BaAg4Sb2 [P42/mnm], (001) surface, 11.2 Å film; DFT-PBEsol; γ_surf 0.72 J m-2
Sr4Au2N [I4/mmm], (100) surface, 10.1 Å film; hybrid DFT (HSE06) (remark: doubtful: it includes the strain energy of another functional's geometry); γ_surf 0.44 J m-2
Ti6CoCu [I4/mmm], (100) surface, 4.2 Å film; DFT (r2SCAN); γ_surf 1.80 J m-2
orthorhombic SnGe2Se2Te (110) surface [Cmc21], 17.1 Å film; DFT (r2SCAN); γ_surf 0.07 J m-2